Computed values

1. NiSi2 (space group P-3m1), (0001) surface, 10.6 Å film: revPBE (remark: doubtful: it includes the strain energy of another functional's geometry) surface formation energy 1.25 J/m²